Calculated properties

a free-standing (111) film of 5 cation layers cut from non-polar orthorhombic (Pbcn) HfO2, indexed on a 4.9 × 5.7 × 5.2 Å cell, with 1 HF taken up on each face per 48 Å² cell / LDA on r²SCAN+rVV10 geometries (remark: not checked against measurements; sensitive to the arrangement of H) / magnitude of the difference between its faces' vacuum levels: 0.00 eV